{"compound": "Ir3Rh (010)", "space_group": "C2/m, monoclinic", "system": "d_slab = 4.1 Å", "method": "r²SCAN", "DOS within ~0.2 eV of E_F [states/eV per atom]": 1.612}
{"compound": "CdHgTe2 (110)", "space_group": "Pmc21, orthorhombic", "system": "d_slab = 11.9 Å", "method": "HSE06", "computed direct gap E_g,dir [eV]": 1.423}
{"compound": "corundum-type indium sulfide (0001)", "system": "d_slab = 8.8 Å", "method": "RPBE", "CBM depth below vacuum [eV]": 4.9}
{"compound": "CuAu-ordered Ga2PAs", "space_group": "P-4m2", "system": "neutral Ga vacancy, 32-atom cell, from the pure elements", "method": "MACE-MPA-0 (machine-learned potential)", "energy of formation [eV]": 2.5}
{"compound": "W2CuAl5", "space_group": "P4/mmm, tetragonal", "system": "neutral antisite Al on the Cu sublattice, calculated in a cell of 32 atoms", "method": "r²SCAN", "average outward displacement of the defect's nearest neighbors [angstrom]": 0.022, "displacement d_max of the most displaced host atom [angstrom]": 0.062}
{"compound": "In2GaAsP2", "space_group": "Cc, monoclinic", "method": "GGA-PBEsol", "empirically predicted hardness H_V [GPa]": 5.358, "longitudinal acoustic velocity (polycrystalline average) [km s⁻¹]": 4.814, "polycrystalline transverse sound velocity [km s⁻¹]": 2.674, "elastic-constant Debye temperature T_D [K]": 306.0}
{"compound": "GeHfO4 (100)", "space_group": "Cmmm, orthorhombic", "system": "d_slab = 13.1 Å", "method": "HSE06@PBE", "ionization potential [eV]": 9.1}
{"compound": "MgSiO3", "space_group": "R3c", "system": "F substituting for O, 1 in 24", "method": "r²SCAN", "remark": "doubtful", "ΔE_sub [eV]": 2.9}